First-principles data

HSE06 on r²SCAN geometries run on amorphous Ga₂O₃, H atom (neighbours Ga at 1.63 Å (which has 5 O), Ga at 1.65 Å (4 O); nearest O at 2.40 and 2.43 Å) at an O vacancy holding one H (charge 0; as H on metal; the missing O was bonded to 3 Ga; nearest metals Ga at 1.5 Å, Ga at 2.0 Å, Ga at 3.0 Å, Ga at 3.2 Å and Ga at 3.3 Å) (remark: not checked against measurements; a learned potential made the glass; this form is never the stable one in HSE06) finished: ¹H Fermi contact hyperfine coupling = 1.4 MHz, smallest-magnitude principal value of the ¹H hyperfine tensor = 0.4 MHz, principal ¹H hyperfine coupling constant of intermediate magnitude = 0.6 MHz, ¹H hyperfine coupling tensor principal component (largest in magnitude) = 3.1 MHz
LAK on r²SCAN geometries run on low-density a-InGaZnO₄ (ρ = 4.75 g/cm³), H atom (neighbours Ga at 1.61 Å (which has 3 O), Ga at 1.91 Å (4 O); nearest O at 2.31 and 2.47 Å) at an O vacancy with one H 4.1 Å away (charge 0; as H on metal; the missing O was bonded to 1 In and 2 Ga; the metals nearest to the vacant site are In at 1.7 Å, Ga at 2.3 Å, Zn at 2.3 Å, Zn at 3.8 Å and Ga at 3.8 Å) (remark: not checked against measurements; a learned potential made the glass; this form is never the stable one in HSE06) finished: ¹H Fermi contact hyperfine coupling = 11.7 MHz, smallest-magnitude principal value of the ¹H hyperfine tensor = 10.2 MHz, principal ¹H hyperfine coupling constant of intermediate magnitude = 11.2 MHz, ¹H hyperfine coupling tensor principal component (largest in magnitude) = 13.6 MHz